Computed values

We ran BLYP on a 2D form of PtSSe and found that its ionisation energy is 5.67 eV.
We ran LDA on a 2D form of Bi3SbTe6 and found that its ionisation energy is 5.45 eV.